Q: What does r²SCAN give for orthorhombic Mo3Ta2Mg2N8 in Cmcm?
A: The shear modulus G is 200 GPa and the E-modulus is 484 GPa.

Task: estimate the r²SCAN result for thiospinel Rh2CuS4.
Answer: shear modulus G 37 GPa and E-modulus 101 GPa

Task: estimate the r²SCAN result for rhombohedral BeCO3 in R-3c.
Answer: shear modulus G 69 GPa and E-modulus 182 GPa

Task: estimate the r2SCAN+rVV10 result for Li2TeO4 in P4122.
Answer: shear modulus G 47 GPa and E-modulus 117 GPa